Formula	Symmetry	Case	Theory	Remark	Length of the most stretched Ru–Al bond at 30% tensile strain [angstrom]
RuAl	Pm-3m, cubic	uniaxial tension along [111] superimposed on a constant hydrostatic pressure of 8 GPa, other stress components relaxed, stress and strain relative to the hydrostatic state	DFT-r2SCAN	run without spin, though a magnetic state lies lower at the highest stress; past the first instability in r2SCAN	3.319